Simulation summary

Compound  Symmetry  Theory  Remark  Energy relative to the Pnma structure [meV/atom]
cubic perovskite strontium zirconate  -  DFT-PBEsol  -  54.75
platinum silicide  P6_3mc, no. 186  DFT-PBE  doubtful: it includes the strain energy of another functional's geometry  283.6